Calculated properties

According to r²SCAN, the (112) surface of Dy5Zn3 (space group I4/mcm) has a workfunction of 3.04 eV.
According to r2SCAN+rVV10, Nb2NiS5 (space group Cmcm) has an elongation of the equilibrium crystal shape of 1.27, an equilibrium crystal shape (ECS) flatness of 3.67, a fraction of the Wulff shape covered by the predominant {hkl} family of 61 %, an area-weighted mean surface energy from the Wulff construction of 0.36 J/m², a ΔEf (5 nm particle) of -0.962 eV atom⁻¹ and a particle sphericity from the Wulff construction of 0.68.
At the r²SCAN level, A15 Mo3Si(221) (space group Pm-3n) shows a surface energy per unit area of 3.03 J/m².
According to r2SCAN+rVV10, As2S3(01-1) (space group P-1) has a semilocal ionisation potential IP = E_vac − EV of 6.05 eV and an E_vac − E_CBM (semilocal DFT) of 4.77 eV.